## α-Al2O3 in No. 167, Zn-La pair (ZnAl–LaAl), charge 0, spin 1/2, about C1 symmetry, nucleus: Zn with 4 O at 1.88 to 2.06 Å, part of the defect, 2.43 Å from the atom with the most spin
HSE06 results
remark: the isotropic part lacks core polarization
principal ⁶⁷Zn hyperfine value (smallest in size): -8.79 MHz
principal ⁶⁷Zn hyperfine value (middle in size): -9.83 MHz
principal ⁶⁷Zn hyperfine value (largest in size): -12.0 MHz

## wurtzite ZnO, vacancy-Li pair (VZn–LiZn), charge -1, spin 1, about C1 symmetry, nucleus: Zn with 4 O at 1.95 to 1.97 Å, 1.97 Å from the atom with the most spin, the lower in isotropic coupling's size of 2 such
HSE06 results
remark: the isotropic part lacks core polarization
principal ⁶⁷Zn hyperfine value (smallest in size): -8.09 MHz
principal ⁶⁷Zn hyperfine value (middle in size): -10.7 MHz
principal ⁶⁷Zn hyperfine value (largest in size): -11.8 MHz